Compound & System & Functional & Remark & Gibbs free energy increase at 25 °C between the two points that define the ωB97M-V barrier [kJ/mol] \\
\hline
the aqueous cleavage of the Si-O bond of Si(CH3)2(OH)-OSi(OH)3 (a cluster model of a low-k organosilicate) by F⁻ & 3 further explicit waters, etchant at 1 mol/L, associative path & B3LYP-D4/C-PCM & this method missed its lab check & 84.0 \\
acidic Ta–N hydrolysis of TaO(OH)$_2$-NHTaO(OH)$_2$ (oxidized Ta nitride surface cluster) with H$_3$O⁺(aq) & 1 M etchant, +3 explicit H2O, hydrolytic cleavage & B3LYP-D4/C-PCM & this method missed its lab check; the metal has fewer neighbors than in many solids, so may react far more easily than its film; the metal may hold too few waters; ωB97M-V's barriers on metals are below measured ones; forms with a further bridge, which can be much lower, were left out & 45.8 \\